DFT results

- TiAl(101) deposited on HfO2(001) (baddeleyite type): r²SCAN+rVV10 separation between the metal and substrate slabs 1.41 Å
- Pd(001) on IrO2(100) (rutile structure): r²SCAN+rVV10 interfacial cleavage energy 2.51 J/m^2, work of adhesion (limited to the metal's work of cohesion) 2.51 J/m^2, wetting angle θ 79 deg, separation between the metal and substrate slabs 1.49 Å
- single-layer WSSe (S side down)/Ti(10-11) interface: r²SCAN+rVV10 unrelaxed work of adhesion 3.263 J/m^2, sheet-to-surface distance 1.628 Å, WF of the contact 4.057 eV, vacuum-level shift ΔE_vac upon sheet adsorption 0.190 eV
- AgMg(110) deposited on B-terminated aluminium diboride-structured ScB2(0001): r²SCAN+rVV10 interfacial cleavage energy 3.33 J/m^2, work of adhesion (limited to the metal's work of cohesion) 2.18 J/m^2, wetting angle θ 0 deg, separation between the metal and substrate slabs 1.90 Å
- Nb2O5(100) covered by FePt(101): r²SCAN+rVV10 with HSE06 band edges (remark: this method failed a lab check: a barrier's change between two metals on one substrate) n-type SBH 0.48 eV, p-type SBH 3.63 eV
- triclinic HfZrO4(101) [baddeleyite (-101)] covered by ScAl3(110): r²SCAN+rVV10 with HSE06 band edges (remark: this method failed a lab check: a barrier's change between two metals on one substrate) n-type SBH 0.96 eV, p-type SBH 4.41 eV
- Cmce Ga(100) on Pbcn V2C(010): r²SCAN+rVV10 work of separation (WoS) 3.26 J/m^2, shortest interatomic distance across the interface 2.05 Å, contact potential difference 0.79 eV
- a-Zr0.6Zn0.4O1.6 on top of 4H-SiC: r²SCAN with hybrid band edges (remark: a learned potential made the glass) VBO (barrier for holes) 1.809 eV